## gaseous SiCl2(OSiH3)⁻, singlet, anion of: dichloro(siloxo)silicon
ωB97X-D3(BJ) results
zero-point energy: 0.896 eV
lowest harmonic wavenumber: 63 cm-1
highest harmonic wavenumber: 2251 cm-1